Simulation summary

crystal, system, functional, remark, "shortest interfacial N–Mo bond, adsorbate N to surface Mo [Å]", maximum N-H bond length within the adsorbate [Å]
NH2 on CO/Mo(321) at a precoverage of 9.0 CO/nm², 1.11 nm² cell, rev-vdW-DF2, the layer rearranges into a lower form than its reference; the layer has a lower arrangement that the search missed; the search may have missed a lower arrangement of the layer, 2.11, 1.03